Computed values

r²SCAN Berry phase and orbital centroids predicts that hBN:C,O [C_B at (1,1) + C_N at (0,0), (1,0) + O_N at (0,1), strain ε = (+3%, +3%)] has a Stark dipole moment of 3.35 D.